DFT results

(101) head-to-tail 90° domain wall in ferroelectric orthorhombic ZrO2 (Pca21), a twin that exchanges a and c, by the operation (c,-b,a)
functional: HSE06 on r²SCAN+rVV10 geometries
remark: not checked against measurements
wall energy: 545.9 mJ/m²
barrier for the whole wall to move one step (with oxygen staying in its cation tetrahedron): 32.7 mJ/m²